1. PtS2F2 (C2/m), at 4.5 GPa: r2SCAN-L DOS near E_F (about ±0.2 eV) 0.426 states/eV per atom
2. Co3Al2 (P4/mmm): SevenNet-0 (machine-learned potential) average volume per atom 11.6 Å3/atom
3. Sc4Ag2MgAl (#166): PET-OMat-S (machine-learned potential) shear modulus (VRH average) 25.64 GPa, Hill Young's modulus E_H 68.36 GPa, c11 122.4 GPa, c12 48.99 GPa, c13 34.51 GPa, c33 133.2 GPa
4. MgNbCu2 (#225): GGA-PBEsol average volume per atom 14.6 Å3/atom
5. AgMnSnSe4 (#74): GGA-PBEsol magnetic moment per atom 0.37 μB/atom
6. FeCo5Ga2 (#139), -1% axial strain in the [100] direction: GGA-PBEsol average volume per atom 11.3 Å3/atom
7. GeCSn6 (Cmm2): r²SCAN formation energy from the elements 0.50 eV/atom
8. La3Ni2Ge2 (#71): HSE (remark: without LO-TO splitting) ω_max(Γ) 214 cm^-1
9. InAl4BAs6 (Cm): r2SCAN+rVV10 electron band mass 0.15 m_e
10. Sc6C (#162): GGA-PBEsol bulk modulus K 60 GPa
11. ZnAl2Se4 (#166): MS1 electron band mass 0.38 m_e
12. BaBiSeS (R3m): WC average volume per atom 29.7 Å3/atom
13. TaMo2WTe8 (#44): PBEsol+DMFT largest long-lived d-shell local moment in the paramagnetic state 0.000 Bohr magnetons, instantaneous d-shell moment (maximum over sites) 1.816 Bohr magnetons, quasiparticle mass renormalization 1.006
14. BaRuN3 (#26): r²SCAN DOS near E_F (about ±0.2 eV) 0.219 states/eV per atom
15. CaMg2AsSb (#156): optPBE-vdW formation energy from the elements -0.87 eV/atom
16. ordered Ca2Sn0.5Ge0.5Te3 (#12): HSE computed VBM–CBM gap 1.49 eV